Computed values

We ran HISS + one-dimensional multiphonon theory with HSE06 coupling on a zirconium dopant on a hafnium site next to the oxygen vacancy in monoclinic HfO$_2$ [P2$_1$/c] (on the O site with 3 Hf neighbours at a mean 2.08 Å, net spin 1 μB at charge +1 and 0 μB at charge 0, in a metastable form at charge 0) (remark: other routes probably dominate; such values missed their lab check badly, and real capture can be far faster) and found that its electron trapping cross-section at 300 K, direct multiphonon mechanism, trap charge +1 before capture is 3e-17 cm².